Calculated properties

1. low-density non-crystalline InGaZnO4 (mass density 5.53 g/cm³), O atom (neighbours Ga at 1.79 Å (which has 4 O), Zn at 2.02 Å (4 O), In at 2.10 Å (6 O)), defect-free, quenched sample 8, 1 eV broadening, energy scale calibrated to ZnO's measured peak: r2SCAN with half a core hole (remark: such values missed their lab check; a learned potential made the glass) X-ray absorption onset E_onset at the O K edge (0.25 Mb criterion) 532.28 eV, center of gravity of the O K-edge absorption from 528 to 548 eV 538.86 eV, O K-edge XANES peak energy (peak 1 of 3) 534.4 eV, O K-edge NEXAFS peak energy (2nd peak out of 3) 538.9 eV, energy of the 3rd of 3 absorption maxima at the oxygen K edge 545.3 eV
2. indium zinc oxide (amorphous, 1 In per 2 Zn), O atom (of a hydroxyl; neighbours In at 2.10 Å (which has 6 O), Zn at 2.11 Å (4 O), Zn at 2.43 Å (5 O); H at 0.968 Å; 0.97 Å from the defect) at interstitial H (charge +1; as a hydroxyl; nearest metals Zn at 2.5 Å, In at 2.6 Å, Zn at 2.6 Å, Zn at 2.6 Å and In at 3.0 Å), 1 eV broadening, energy scale calibrated to ZnO's measured peak: LAK with a full core hole on r2SCAN geometries (remark: such values missed their lab check; a learned potential made the glass; includes a lasting rearrangement of the glass) X-ray absorption onset E_onset at the O K edge (0.25 Mb criterion) 533.12 eV, center of gravity of the O K-edge absorption from 528 to 548 eV 539.28 eV, O K-edge XANES peak energy (peak 1 of 3) 535.2 eV, O K-edge NEXAFS peak energy (2nd peak out of 3) 539.4 eV, energy of the 3rd of 3 absorption maxima at the oxygen K edge 542.6 eV